Simulation summary

chalcopyrite ZnGeAs2 [I-42d, tetragonal], neutral O interstitial defect, 32 atoms per supercell, pure elements as reference; PBE; defect formation energy: -1.11 eV
HfZrSi2O8 [Pm, monoclinic], neutral Si-site vacancy (site 2 of 2), 24 atoms per supercell, pure elements as reference; r2SCAN (remark: doubtful: it includes the strain energy of another functional's geometry); defect formation energy: 14.62 eV